{"compound": "HfNbMo2", "space_group": "P2/m", "method": "GGA-PBEsol", "density of states within about 0.2 eV of the Fermi energy [states/eV per atom]": 1.055}